β-NiUO4 | r²SCAN+U | energy of a vacancy of O in a face: 3.69 eV
intermetallic Zr4Cu3 (space group I4/mmm, #139) | r2SCAN meta-GGA | density: 7.24 g/cm³ | energy above competing phases: 29 meV/atom | cohesive energy: 5.03 eV/atom | states at Fermi level: 0.65 per eV per atom
TiTa2C3 (space group Immm) | DFT (PBEsol) | shear modulus: 229 GPa | Young's modulus: 555 GPa
Ga3SiCN3 (space group Pm, #6) | r2SCAN meta-GGA | shear modulus: 133 GPa | Young's modulus: 328 GPa